{"compound": "ZrInSn(001) slab", "space_group": "Cmcm", "system": "t_film = 4.2 Å", "method": "r2SCAN+SOC", "work function Φ [eV]": 4.09}
{"compound": "Ag₆Al(112̄0) slab", "space_group": "R3̄", "system": "t_film = 3.8 Å", "method": "PBEsol", "work function Φ [eV]": 4.45}
{"compound": "CaNbRh₂(110) slab", "space_group": "P4/mmm", "system": "t_film = 4.4 Å", "method": "r²SCAN", "work function Φ [eV]": 3.50}
{"compound": "CaMgIn(100) slab", "space_group": "P4/nmm", "system": "t_film = 8.9 Å", "method": "PBEsol", "work function Φ [eV]": 3.29}